According to optB88-vdW//r2SCAN+rVV10, HfCl4 adsorbed on a full inhibitor layer of 1,2,4-triazole (bound by triazole + OH* → C2H2N3* + H2O; 4.2 per nm²) on OH-terminated amorphous HfO2 (6.7 OH nm⁻²) (1.19 nm² cell) (remark: not checked against measurements; one patch of a glass that a learned potential made) has an energy of molecular adsorption, with negative values meaning bound of -1.45 eV.